When Zr3Ti3Ge2P (P-62m) is calculated with optB88-vdW, the DOS within ~0.4 eV of E_F is 0.519 states/eV per atom.

When Au2 Cs2 S4 Sn1 (Fddd) is calculated with PBE0, the theoretical width of the largest electronic gap close to E_F is 3.795 eV and the theoretical gap between the highest occupied and lowest unoccupied levels is 3.795 eV.

We ran PET-OMat-S (machine-learned potential) on a neutral Zn-on-Sn antisite in ZnSnSi2O7 (C2/c) (44-atom cell, from the pure elements) and found that its E_form is 4.3 eV.

We ran DFT (PBEsol) on a (010)-oriented surface of ordered Cd0.2Hg0.8Te (Imm2) (t_film = 11.5 Å) and found that its ionization energy is 4.9 eV.

When a two-dimensional structure of Cl2 O2 W1 (Cc) (number of layers: 1) is calculated with DFT (r2SCAN), the conduction-band effective mass is 0.52 m0.

We ran r2SCAN+rVV10 on a neutral Li vacancy (12-fold site) in Au1 Li7 N2 (Cmmm) (40-atom supercell) and found that its net magnetic moment of the simulation cell (spin only) is 1 μB and its largest atomic spin magnetic moment is 0.426 μB.

We ran DFT (PBEsol) on C1 Si6 Sn3 (Imm2) and found that its cell volume per atom is 22 Å³ per atom.

We ran rev-vdW-DF2 on a neutral Zr vacancy in Co2 Cu3 Zr3 (P31m) (relative to the pure elements, supercell of 24 atoms) (remark: doubtful: it includes the strain energy of another functional's geometry) and found that its E_form is 3.5 eV.